DFT results

| crystal | system | theory | remark | result |
|---|---|---|---|---|
| regular As-As bond with added NH near the interface of Al2O3 on As-terminated GaAs(001) | 1.0 Å into the GaAs from interface 1, the upper As-terminated (001) face of GaAs against Al2O3 | HSE06 | one site in one model; a lower structure may be missing; the passivant doesn't stay bonded at the defect; includes a wider rearrangement of the stack; this method missed its lab check | (-1/-2) charge transition level above the VBM of GaAs 0.24 eV |
| an As dangling bond (backed by three Ga) with added F near the interface of HfO2 on GaAs(110) | 0.9 Å into the GaAs from interface 1, the upper (110) face of GaAs against HfO2 | TASK | one site in one model; one charge is only metastable; a lower structure may be missing; the passivant also bonds to other atoms; the passivant doesn't stay bonded at the defect; the defect moves or rebonds away from this site; the same calculation in HSE06 missed its lab check | (0/-1) charge transition level above the VBM of GaAs -0.73 eV |